First-principles data

Q: What does r2SCAN meta-GGA give for an O atom (bonded to 2 Ga and 1 Zn; 2.85 Å from the defect) at interstitial H (charge -1; as a hydroxyl; nearest metals Zn at 2.4 Å, In at 2.7 Å, In at 2.8 Å, Ga at 2.8 Å and Ga at 3.0 Å) in amorphous InGaZnO_x (In/Ga/Zn molar ratio 1/3/2) (remark: not checked against measurements; a learned potential made the glass; it may ionize in a larger cell; metals trap two of the electrons, and in HSE06 such forms are almost never as stable as charge +1; without the cell's charged background, about 0.2 eV higher per unit of positive charge; with the core hole its sign may differ)?
A: The initial-state O 1s binding-energy shift (relative to its element's mean in the defect-free film) is 0.05 eV and the initial-state O 1s binding-energy shift (relative to the same atom without the defect) is -0.31 eV.

Q: What does r²SCAN-D4//PBE0-D3(BJ) give for the gas-phase reaction Mo2Cl8 → 2 MoCl4 (remark: not checked against measurements; a ground state's spin is unsure)?
A: The dissociation enthalpy at 298 K is 39.1 kJ/mol.

Task: estimate the HSE06 hybrid DFT result for the point defect P_O in monoclinic HfO2 (at the O site with 3 Hf neighbors (average distance 2.08 Å), spin moment 0 μB in the +1 charge state and 1 μB in the 0 charge state) (remark: it has rearranged away from the named sites; a lower electronic state was found; one charge is never the lowest (negative U); the carrier changes its orbital on the way; such barriers missed their lab check, and real ones can be far lower).
Answer: Marcus capture barrier (electron capture at charge +1) 0.00 eV

Task: estimate the optB88-vdW//rev-vdW-DF2 result for H2O* → OH* + H* on the Si-terminated NiSi2(111) surface (remark: the same calculation in rev-vdW-DF2 missed its lab check).
Answer: activation barrier from the adsorbed reactant 0.52 eV and energy of the transition state relative to the gas-phase reactant 0.27 eV

Q: What does r2SCAN meta-GGA give for P segregant at the Ti-terminated Ir(111)/TiN(111) coincidence interface (Γ = 1/1.02 atoms/nm², 16:13 interface supercell, twisted by 13.9°, TiN lattice strained 0.8% and 0.8%) (remark: this method missed its lab check; an idealized interface, with no sites tried inside the TiN; the conductor would break within itself first)?
A: The Rice-Wang change in the work of separation per solute atom (negative if embrittling) (solute on the TiN fracture surface) is -2.41 eV and the change in the work of separation per area (solute on the TiN fracture surface) is -0.38 J/m².

Task: estimate the HSE06 on r²SCAN geometries result for In-substituted Ge (Fd-3m, dopant site fraction 3.12%, dopant density 1.4×10²¹ cm⁻³) (periodic arrangement of neutral dopant atoms, undoped bulk r2SCAN cell dimensions, without spin-orbit coupling, E_CBM evaluated at L) (remark: not checked against measurements; the band edge that is followed isn't the host's outermost in this method).
Answer: calculated band gap of the undoped host 0.733 eV

Task: estimate the LDA + Kubo-Greenwood on PBEsol geometries result for vacancies created by randomly removing C atoms in CW in P-6m2 (c = 5.9/100 per lattice site, or 12% relative to C sites only, static ions, directional average) (remark: not checked against measurements; the extrapolation to zero broadening is over 20% unsure).
Answer: residual resistivity 110 μΩ cm and residual resistivity per defect concentration 19 μΩ cm per % of sites

Task: estimate the r²SCAN+rVV10 result for the reaction Cl* + H* → HCl(g) (recombinative desorption) at neighbouring atoms of two dimers in one row (Ge-Cl and Ge-H) on otherwise H-passivated Ge(001) 2×1 strained −3.0% in plane (A = 2.41 nm² per surface cell) (remark: not checked against measurements).
Answer: reaction energy (to the separated products) 2.35 eV, reaction energy (to the adsorbed products, before desorption) 2.02 eV and desorption energy of the gaseous product 0.33 eV

Task: estimate the rev-vdW-DF2 result for surface-bound SiI3CH3 on silicon-terminated tetragonal WSi2(112).
Answer: zero-point energy change on adsorption 0.01 eV, net Bader charge on the adsorbate 0.03 e, work function change on adsorption (one adsorbate per 1.24 nm²) -0.76 eV and highest harmonic wavenumber of the adsorbate 3040 cm-1

Q: What does rev-vdW-DF2 give for C adsorbed on the Al/Ni-terminated (110) surface of NiAl with 10.7 preadsorbed O atoms per nm² (in-plane cell area 0.94 nm²) (remark: the surface itself rearranges)?
A: The net Bader charge on the adsorbate is -1.95 e, the work function change on adsorption is -0.24 eV and the highest harmonic wavenumber of the adsorbate is 778 cm-1.

Task: estimate the RPBE + harmonic transition-state theory on rescaled rev-vdW-DF2 geometries and vibrations result for penetration of atomic hydrogen into the silicon-terminated (111) surface of CoSi2 (the most weakly bound atom of an adsorbed layer of 10.1 H atoms/nm² (5 per cell), with the others left on the surface, from its most stable site on the surface to that up to 2.58 Å deep, no tunneling) (remark: not checked against measurements; the thin clean slab is slightly more stable with its upper planes slid; rough, as the saddle is mainly a motion of other atoms; the saddle leads to a state with another adatom moved).
Answer: log10 of the rate constant in s⁻¹ (200 °C) -5.3, log10 of the rate constant in s⁻¹ (300 °C) -2.1 and log10 of the rate constant in s⁻¹ (400 °C) 0.2

Q: What does CCSD(T)//ωB97X-D3(BJ) give for the gas-phase dissociation PdOF → PdO + F (remark: not checked against measurements)?
A: The bond dissociation energy at 0 K is 3.91 eV.

Task: estimate the HSE06 hybrid DFT result for the point defect Cr_Si in β-N4Si3 in P63/m (charge 0, spin 1, about Cs symmetry, nucleus: N with 2 Si at 1.73 Å and 1 Cr at 1.83 Å, 1.83 Å from the atom with the most spin).
Answer: net p spin on the atom (in its PAW sphere) -0.008 electrons

Task: estimate the r²SCAN+rVV10 result for InCl3/fluorinated α-Al2O3(0001) (15.3 bridging F nm⁻²) (adsorbed as the whole molecule, 0.73 per square nanometre).
Answer: deformation energy of the surface 0.03 eV, deformation energy of the adsorbate 0.03 eV, interaction energy of the deformed adsorbate and surface -0.55 eV, nonlocal dispersion term of the adsorption energy -0.31 eV, zero-point energy change on adsorption 0.01 eV and highest harmonic wavenumber of the adsorbate 384 cm-1

Q: What does RPBE//r²SCAN+rVV10 give for the reaction BuPO3H2 → O2P(OH)Bu* + H* (by O-H scission; BuPO3H2 = butylphosphonic acid) on Cu (111), bare (A = 1.48 nm² per cell) (remark: r2SCAN+rVV10 missed its lab check on barriers)?
A: The activation barrier (from the adsorbed state) is 0.91 eV and the transition-state energy (relative to the separated reactants) is 1.13 eV.

Task: estimate the harmonic transition-state theory on optB88-vdW//rev-vdW-DF2 result for the decomposition of surface-bound BHN(CH3)2 to surface-bound BN(CH3)2 and hydrogen adatom on W(110) (remark: the same calculation in rev-vdW-DF2 missed its lab check on barriers).
Answer: log10 of the forward rate constant in s⁻¹ (200 °C) 9.6, log10 of the forward rate constant in s⁻¹ (300 °C) 10.2, log10 of the forward rate constant in s⁻¹ (400 °C) 10.7 and log10 of the backward rate constant in s⁻¹ (300 °C, per site at unit coverages) 9.1

Task: estimate the r²SCAN+rVV10 result for the reaction Ta-N + HF → Ta-F + H-N of one molecule with one Ta-N bond in a-Ta3N5 (breaking one 1.96 Å bond, chosen for its low saddle-point energy, between an attacked Ta with 5 N ligands and a leaving N linking 3 Ta at 98° and 151° to the bond) (remark: this method missed its lab check on reaction energies; a learned potential made the glass; other bonds change too; the search is unsure in glasses with a metal; the molecule falls apart with no barrier; the attacked bond doesn't fully break).
Answer: reaction energy (from the free gas and the empty glass, negative if favourable) -0.91 eV

Q: What does ωB97M-V//ωB97X-D3(BJ) give for gaseous ZnH(OtBu) (name: (tert-butoxo)hydridozinc) (remark: not checked against measurements; the ion is at best metastable)?
A: The adiabatic electron affinity is -0.12 eV and the anion vertical detachment energy is 0.97 eV.

Task: estimate the r²SCAN+rVV10 result for the reaction Mo(CO)6 → Mo(CO)5* + CO* at a full inhibitor layer of trimethylamine (bound by NMe3 → C3H8N* + ½ H2; 3.3 per nm²), less one molecule per cell, on bare Mo(110) (1.54 nm² cell) (remark: not checked against measurements; from a constrained structure, not a true saddle; the inhibitors move aside, over an unknown barrier).
Answer: transition-state energy (relative to the separated reactants) -4.75 eV and shift of the transition-state energy by the inhibitor (inhibited less uninhibited surface, each at its best site) 0.56 eV

Q: What does r²SCAN+rVV10 give for wurtzite AlN doped with 41.7% Sc on the cation sites, with the dopants aligned in continuous columns along the c axis (zero stress, Al28Sc20N48 supercell, homogeneous polarization switching via the layered hexagonal phase) (remark: this method missed its lab check; real films switch at far lower fields)?
A: The intrinsic coercive field from the path's steepest slope (forward) is 11.5 MV/cm and the intrinsic coercive field from the path's steepest slope (backward) is 11.5 MV/cm.

Task: estimate the r²SCAN+rVV10 result for the reaction O-Zr(NMe2)3* + H → O-Zr(NMe2)2* + HNMe2 (ligand's removal by a hydrogen atom; following O-H* + Zr(NMe2)4 → O-Zr(NMe2)3* + HNMe2; the grafted Zr is bonded to one O and one OH of the surface) on alpha-cristobalite SiO2 (101) surface, single silanol coverage 4.9 /nm² (A = 1.63 nm² per surface cell).
Answer: H-N distance at the transition state (a bond that the reaction forms) 1.51 Å, Zr-N distance at the transition state (a bond that the reaction breaks) 2.23 Å and lower bound on the transition state's imaginary frequency 803 cm-1

Q: What does RPBE on r²SCAN+rVV10 geometries give for single Cu atom on free-standing monolayer 1H-MoTe2 with one Te of the top layer substituted by O (remark: not checked against measurements)?
A: The barrier to pass through the sheet from where it lands (from above) is 0.95 eV and the barrier to pass through the sheet from where it lands (from below) is 0.94 eV.

Task: estimate the transition-state theory on r²SCAN+rVV10 result for the reaction CH3(g) + H* → CH4(g) (abstraction by a radical) at a surface Ga atom on H-passivated GaN(0001) (H-covered to 0.75 monolayer, 1.05 nm² periodic surface cell) (remark: this method missed its lab check on barriers).
Answer: log10 of the rate of crossing the barrier in s⁻¹ (from the gas at 1 Torr, per free site, 700 °C) 2.9, log10 of the rate of crossing the barrier in s⁻¹ (from the gas at 1 Torr, per free site, 900 °C) 2.9, log10 of the rate of crossing the barrier in s⁻¹ (from the gas at 1 Torr, per free site, 1100 °C) 3.0, log10 of the rate constant of crossing the barrier in s⁻¹ (from the adsorbed state, 700 °C) 8.8, log10 of the rate constant of crossing the barrier in s⁻¹ (from the adsorbed state, 900 °C) 9.5 and log10 of the rate constant of crossing the barrier in s⁻¹ (from the adsorbed state, 1100 °C) 10.0

Q: What does LAK on r²SCAN geometries give for an O atom (bonded to 1 In, 1 Ga and 1 Zn; 3.61 Å from the defect) at interstitial H (charge +1; as a hydroxyl; nearest metals Zn at 2.3 Å, In at 2.3 Å, Zn at 2.4 Å, Ga at 2.7 Å and Zn at 3.0 Å) in amorphous InGaZnO_x (In/Ga/Zn molar ratio 2/1/3) (remark: such values missed their lab check; a learned potential made the glass)?
A: The quadrupole coupling C_Q of ¹⁷O is 4.03 MHz.